Computed values

DFT (PBE) gives trigonal ordered Si0.5Ge0.25Sn0.25 (space group P3m1) (-1.2% equibiaxial strain in (10-10)) a volume of 24.5 Å³/atom.